According to r2SCAN+U, La2FeSbO7 [Imma] has an electrons per atom (filled shells, La 5d) of 1.1, a band centre from the valence band top (filled shells, La 5d) of -3.04 eV, an electrons per atom (filled shells, La 4f) of 0.2, a band centre from the valence band top (filled shells, La 4f) of -2.14 eV, an electrons per atom (filled shells, Fe 3d) of 5.6 and a band centre from the valence band top (filled shells, Fe 3d) of -5.66 eV.